Computed values

β-Si3N4(0001) surface terminated with 6.0 NH2 and 6.0 NH per nm², band of the rock of NH2 bonded to Si (the higher in wavenumber of 2 such; one mode per cell) at the reacting site after the step N-H* + HfCp(NMe2)3 → N-Hf(C5H5)(NMe2)2* + HNMe2, in-plane cell area of 1.5 nm² / PBEsol (remark: such values missed their lab check in r2SCAN+rVV10; the product may have lower forms) / harm. freq. 927 1/cm
otherwise H-saturated Si(110) surface, band of the Si-H stretch of SiH bonded to Ge and two Si (one mode per cell) at the reacting site after the step SiH2Cl* → SiH* + HCl(g) (at two bonded surface atoms (Ge-SiH2Cl and Ge-H)), in-plane cell area of 1.3 nm² / PBEsol (remark: the product may have lower forms) / harm. freq. 2079 1/cm
hydroxylated (101) face of α-cristobalite SiO2 with 4.9 OH nm⁻² present as single silanols, band of the symmetric Si-C stretch of CH3 bonded to Si (mixed with the Si-N stretch of N bonded to two C and Si; one mode per cell) at the reacting site after the step O-H* + SiMe2(NMe2)2 → O-SiMe2(NMe2)* + HNMe2, in-plane cell area of 1.6 nm² / PBEsol (remark: such values missed their lab check in r2SCAN+rVV10; the product may have lower forms; less sure, as it couples to atoms that were held) / harm. freq. 567 1/cm
(-111) facet of monoclinic HfO2 hydroxylated to 2.3 terminal and 2.3 bridging OH sites per nm², band of the symmetric Mo-O stretch of O bonded to Hf and Mo (mixed with the skeletal bend at Hf bonded to seven O; one mode per cell) at the reacting site after the step O-H* + MoO2Cl2 → O-MoO2Cl* + HCl, in-plane cell area of 1.3 nm² / r²SCAN+rVV10 (remark: such values missed their lab check in r2SCAN+rVV10; the product may have lower forms) / harm. freq. 877 1/cm / harmonic freq. (deuterated, H → D) 877 1/cm